First-principles data

BiO4Y (space group I4_1/amd), at the lattice parameters of YVO4 | GGA-PBEsol | hole mass (harmonic mean over directions): 0.341 m_e
InNi2 (space group Fd-3m) | rSCAN (remark: doubtful: it includes the strain energy of another functional's geometry) | energy relative to the P63/mmc structure: 3.26 meV/atom